DFT results

compound; functional; remark; optical dielectric constant; static relative permittivity
amorphous Te0.31Ge0.29Si0.24Se0.16; r2SCAN+rVV10; a learned potential made the glass; 12.6; 17.8
amorphous InSnOx (In:Sn = 65:35); r2SCAN+rVV10; a learned potential made the glass; 4.39; 15.4
amorphous In0.5Hf0.26Zr0.24O1.75; r2SCAN+rVV10; a learned potential made the glass; 4.43; 20.5
amorphous Si65Al30Y5 oxynitride with 55% N; r2SCAN+rVV10; a learned potential made the glass; 3.43; 8.79
amorphous In45Ga28Ge27 oxide; r2SCAN+rVV10; a learned potential made the glass; 3.77; 12.1
amorphous silicon aluminum zirconium oxynitride (Si0.7Al0.16Zr0.14ON0.613); r2SCAN+rVV10; a learned potential made the glass; 3.39; 8.34
amorphous Zr0.66Al0.34O1.83; r2SCAN+rVV10; a learned potential made the glass; 4.22; 20.0
amorphous As39Ge9Se52; r2SCAN+rVV10; a learned potential made the glass; 8.60; 11.7
amorphous Hf0.48Sr0.22La0.2Ba0.1O1.58; r2SCAN+rVV10; a learned potential made the glass; 3.88; 18.6
amorphous Ta0.64Si0.23Hf0.13O2.32; r2SCAN+rVV10; a learned potential made the glass; 3.78; 15.2
amorphous hafnium zirconium oxide (Hf0.85Zr0.15O2); r2SCAN+rVV10; a learned potential made the glass; 4.53; 22.7
amorphous aluminum magnesium boron oxynitride (Al0.68Mg0.23B0.09O1.206N0.119); r2SCAN+rVV10; a learned potential made the glass; 2.86; 8.60
amorphous Al0.56Zr0.26Hf0.18O1.72; r2SCAN+rVV10; a learned potential made the glass; 3.69; 14.8
amorphous Se0.8Si0.15Ge0.05; r2SCAN+rVV10; a learned potential made the glass; 5.62; 6.99
amorphous Si55Y36Mg9 oxide; r2SCAN+rVV10; a learned potential made the glass; 2.90; 9.23
amorphous silicon aluminum calcium oxynitride (Si0.68Al0.18Ca0.14O1.18N0.393); r2SCAN+rVV10; a learned potential made the glass; 2.86; 7.19
amorphous Al52Zr20Si19Mg9 oxide; r2SCAN+rVV10; a learned potential made the glass; 3.07; 9.94
amorphous Si50B44P6 oxide; r2SCAN+rVV10; a learned potential made the glass; 2.14; 3.69
amorphous Hf53La38Zr9 oxide; r2SCAN+rVV10; a learned potential made the glass; 4.29; 23.8
amorphous Al0.51Si0.25Zr0.24O1.75; r2SCAN+rVV10; a learned potential made the glass; 3.10; 9.60
amorphous N-Si (45 at.% Si, balance N, ρ = 2.443 g/cm³); r2SCAN+rVV10; a learned potential made the glass; 4.14; 7.99
amorphous Te0.51Si0.29In0.2; r2SCAN+rVV10; a learned potential made the glass; 12.2; 19.2
amorphous InSnOx (In:Sn = 50:50); r2SCAN+rVV10; a learned potential made the glass; 4.44; 16.0
amorphous silicon boron oxynitride (Si0.8B0.2O0.271N1.086); r2SCAN+rVV10; a learned potential made the glass; 3.74; 7.44